{"formula": "hexagonal La₂O₃", "case": "Al replacing La (Al_{La}), charge -1, Cs but nearly C3v symmetry, local vibrational mode: the highest of 4", "xc": "PBEsol at r2SCAN's lattice", "remark": "its lab check passed, but had no case like this", "vibrational frequency in the harmonic approximation [cm⁻¹]": 658}
{"formula": "In-Ga-Zn oxide (amorphous, 2:1:3 metal atomic ratio)", "case": "Zn atom (bonded to 4 O; 3.33 Å from the defect) at an O vacancy (charge 0; the missing O was bonded to 1 In and 2 Zn; nearest metals Zn at 1.2 Å, In at 1.8 Å, Zn at 2.5 Å, Zn at 3.3 Å and Zn at 3.3 Å)", "xc": "LAK on r2SCAN geometries", "remark": "such values missed their lab check; a learned potential made the glass", "⁶⁷Zn quadrupole coupling C_Q (eQV_zz/h) [MHz]": -28.2}
{"formula": "O-vacancy defect near the interface between HfO₂ and GaN(0001)", "case": "a-HfO₂/GaN(0001) Ga-face, interface 1, 0.8 Å into the a-HfO₂, site bonded to 1 Ga and 2 Hf", "xc": "HSE06", "remark": "one site in one model; one charge is only metastable; this method missed its lab check; includes rebonding", "E_T,vert(-2→-1) − E_V(GaN) [eV]": 3.58, "Franck-Condon relaxation energy in charge state -1 after the vertical transition from -2 [eV]": 0.66, "mass-weighted displacement ΔQ between charge states -1 and -2 [amu^½ Å]": 6.6}
{"formula": "In-Ga-Zn oxide (amorphous, 5:1:3 metal atomic ratio)", "case": "Zn atom (bonded to 4 O; 3.31 Å from the defect) at an O vacancy holding one H (charge -1; as H on metal; the missing O was bonded to 4 In; nearest metals In at 1.7 Å, In at 1.8 Å, In at 2.2 Å, In at 2.4 Å and Zn at 3.2 Å)", "xc": "r2SCAN", "remark": "such values missed their lab check; a learned potential made the glass; it may ionize in a larger cell; metals trap two of the electrons, and in HSE06 such forms are almost never as stable as charge +1", "⁶⁷Zn quadrupole coupling C_Q (eQV_zz/h) [MHz]": 14.4, "quadrupolar asymmetry": 0.89}
{"formula": "wurtzite AlN", "sg": "P63mc", "case": "Hf on Al's site next to Y on Al's site, charge +1", "xc": "r2SCAN", "remark": "such values missed their lab check", "initial-state N 1s core-level shift ΔE_B with respect to the perfect crystal for the atom at 4.2 Å from the defect centre [eV]": 1.11}
{"formula": "clean Pt(111)", "case": "Cl atom (in Cl2Si; bonded to Si; one of 2 alike) of reacted SiH2Cl2 (split into Cl2Si (on Pt) and 2 × H (on Pt)), adsorbate coverage of 0.94 per nm²", "xc": "r2SCAN+rVV10", "remark": "other products may be lower", "Cl–Si bond length [Å]": 2.05, "vertical distance above the highest heavy atom of the adsorbate-free surface [Å]": 3.2}
{"formula": "(0001)-oriented β-Si₃N₄ capped with F and NH at respective areal densities of 6.0 and 6.0 per nm²", "case": "etch step (*N)2SiF2 + HCl(g) → (*N)SiClF2 + *NH (HCl breaking the Si-N back bond; once the site has reacted with 1 HF; the site also has a dative bond to *NH2), 1.50 nm² surface cell", "xc": "rev-vdW-DF2//r2SCAN+rVV10", "remark": "r2SCAN+rVV10 missed its lab check on barriers; other bonds change too", "energy barrier for the reverse reaction [eV]": 2.82}
{"formula": "(111)-oriented polar orthorhombic Hf₀.₅Zr₀.₅O₂ (space group Pca2_1) between short-circuited (0001)-oriented ruthenium electrodes", "case": "6 cation planes thick, ordered alloy, hcp Ru strained to fit the film, abrupt single-domain model, polarization counted from cubic fluorite, with V in place of all the outermost cations and 1/2 O added for each outermost cation at its top interface, polarized toward the top interface", "xc": "RPBE on r2SCAN+rVV10 geometries", "remark": "not checked against measurements; sensitive to spin; the film became distorted at an interface", "change in conduction band offset at the top electrode relative to the stoichiometric interface [eV]": 0.62}
{"formula": "bare (1̄11) surface of monoclinic HfO₂", "case": "surface Hf atom (bonded to 6 O, and to Cl of the adsorbate; 1.4 Å below the adsorbate-free surface's top heavy atom; Hf-O 2.07 to 2.13 Å, Hf-adsorbate Cl 2.93 Å; one of 2 alike) beside the adsorbed product of the step SiCl3* → SiCl2* + Cl* (earlier: Si2Cl6 dissociates at its bond to SiCl3; SiCl3 = trichlorosilyl), adsorbate coverage of 0.76 per nm²", "xc": "r2SCAN ΔSCF on r2SCAN+rVV10 geometries", "remark": "its lab check passed, but had no case like this; the product may have lower forms; less sure for a transition metal in a compound", "Hf 4f7/2 BE shift from the substrate signal [eV]": 0.09, "ΔBE_initial(Hf 4f7/2) vs. substrate peak [eV]": 0.05, "final-state contribution to the Hf 4f7/2 core-level shift relative to the substrate peak [eV]": 0.04}
{"formula": "intermediate of the gas-phase oxidative addition Rh(EtCp) + GeH4 → RhH(EtCp)(GeH3)", "case": "spin triplet, original bonds retained alongside the new ones", "xc": "PBE0-D3(BJ)//ωB97X-D3(BJ)", "remark": "not checked against measurements", "enthalpy relative to the separated reactants at 298 K [kJ mol⁻¹]": -123.9}
{"formula": "La-doped InGaZnO₄ (R3m, 6.25% of In sites, 7.7×10²⁰ cm⁻³)", "case": "non-SOC calculation, crystal with distinct Ga and Zn layers, ordered array of charge-neutral dopants, undoped lattice constants from r2SCAN", "xc": "r2SCAN", "remark": "not checked against measurements", "folding-corrected conduction band slope dE/dk relative to the undoped band's, at the energy one electron per dopant would fill up to": 1.01, "spectral weight retained by the unfolded CB at the energy that one electron per dopant would fill it to [%]": 96, "La-derived fraction of the conduction band (CB) at the nominal Fermi level for one electron per impurity [%]": 0.2, "conduction-band character from the original atom on the dopant site before substitution, at the one-electron-per-dopant Fermi level [%]": 1.8}
{"formula": "ZrSiO₄", "sg": "#141", "case": "N–vacancy defect pair (N_{O}–V_{O}), charge -1, atom: Zr with 1 N at 2.12 Å and 6 O at 2.16 to 2.31 Å, 2.1 Å from the defect", "xc": "HSE06 ΔSCF on r2SCAN geometries", "remark": "such values missed their lab check, which had only other elements", "change in zirconium 3d binding energy from its perfect-crystal value [eV]": -1.20}
{"formula": "amorphous InGaO_x (In/Ga = 2/1)", "case": "In atom (with a share of the trapped electrons; neighbours O at 2.09, 2.14, 2.22 and 2.40 Å; nearest metal In at 2.76 Å; 2.55 Å from the defect) at interstitial H (charge -1; as a hydroxyl; nearest metals Ga at 2.5 Å, In at 2.5 Å, In at 2.9 Å, In at 2.9 Å and Ga at 2.9 Å)", "xc": "r2SCAN ΔSCF", "remark": "not checked against measurements; a learned potential made the glass; metals trap two of the electrons, and in HSE06 such forms are almost never as stable as charge +1; includes a lasting rearrangement of the glass; without the cell's charged background, about 0.2 eV higher per unit of positive charge", "indium 3d core-level binding energy minus its mean value in the film without defects [eV]": -0.10}
{"formula": "K_ad on free-standing ML GaSe", "xc": "r2SCAN+rVV10", "remark": "depends on the cell's size; not checked against measurements", "binding energy of the free neutral atom to the sheet (positive if bound) [eV]": 1.19}
{"formula": "surface reaction Mo(acac)3(ads) → Mo(acac)2(ads) + acac(ads) on Mo(110) at an initial O coverage of 9.1 nm⁻²", "case": "1.75 nm² cell, acac: acetylacetonate", "xc": "harmonic transition-state theory on optB88-vdW//rev-vdW-DF2", "remark": "the same calculation in rev-vdW-DF2 missed its lab check on clean surfaces' barriers; a lower path may have been missed; may be too fast, as any rise to the separated fragments isn't counted", "decadic logarithm of the forward rate coefficient in s⁻¹ at 200 °C": 10.9, "decadic logarithm of the forward rate coefficient in s⁻¹ at 300 °C": 11.3, "decadic logarithm of the forward rate coefficient in s⁻¹ at 400 °C": 11.5, "log10 of the reactive sticking coefficient at 300 °C, neglecting site blocking by the layer": 0.0}
{"formula": "AlAs", "case": "P in an interstitial position (Pᵢ), defect charge -1, concentration 1e20 cm⁻³, carrier-phonon scattering not included", "xc": "HSE06 (partly with r2SCAN force constants) + T-matrix and Boltzmann transport", "remark": "the same calculation in r2SCAN missed its lab check on dopants that give free carriers; the defect's scattering is probably a little low; from a small supercell, whose images affect the defect strongly", "loss of lattice thermal conductivity (LTC) at 300 K [%]": 71, "thermal resistivity increment ΔW (300 K) [m K/kW]": 24}